First-principles data

formula	case	method	remark	result
isolated system of one neutral neon atom and one neutral tungsten atom	lowest electronic state found, interaction energy divided by the bare nuclear Coulomb repulsion	scalar-relativistic r²SCAN	not checked against measurements; lacks spin-orbit coupling, which matters here	screening function (1.4 Å apart) 0.00183; screening function (1.5 Å apart) 0.00126; screening function (1.6 Å apart) 0.000884; screening function (1.8 Å apart) 0.000488; screening function (2 Å apart) 0.000296; screening function (2.2 Å apart) 0.000166
amorphous mixed oxide of indium, gallium and zinc in the atomic proportions 1:1:2	Zn atom (neighbours O at 1.82, 1.89 and 1.95 Å; nearest metal Zn at 2.68 Å; 3.0 Å from the defect) at an O vacancy (charge +2; the missing O was bonded to 2 In and 2 Zn; nearest metals Zn at 2.0 Å, In at 2.4 Å, In at 2.4 Å, Zn at 3.0 Å and Ga at 3.4 Å)	r2SCAN meta-GGA	such values missed their lab check; a learned potential made the glass; includes a lasting rearrangement of the glass	quadrupole coupling C_Q of ⁶⁷Zn 54.3 MHz; field-gradient asymmetry η 0.48